{"formula": "Li3AlGa2O6", "sg": "C2/m, no. 12", "case": "point defect Pb_Li (site 2 of 2), 1 out of 12", "xc": "DFT (PBEsol)", "ΔE_sub [eV]": 7.51}
{"formula": "ordered HfSnS2.5Se1.5", "sg": "Pm, no. 6", "case": "point defect Te_S (site 3 of 5), Te doping level: 10%", "xc": "r2SCAN+D3(BJ)", "theoretical largest gap near E_F [eV]": 0.447, "theoretical energy of the lowest unoccupied state relative to the highest occupied state [eV]": 0.447}
{"formula": "ordered Mg0.25Zn0.75S0.875Se0.125", "sg": "Cm, no. 8", "case": "neutral point defect Va_S (site 4 of 7), 32 atoms per supercell, pure elements as reference", "xc": "MACE-MPA-0+D3(BJ) (machine-learned potential)", "formation energy [eV]": 4.20}
{"formula": "ordered Cd0.75Hg0.25Se0.5Te0.5", "sg": "Pm, no. 6", "case": "neutral point defect Hg_Cd (site 3 of 3), 32 atoms per supercell, pure elements as reference", "xc": "DFT (r2SCAN)", "formation energy [eV]": 0.82}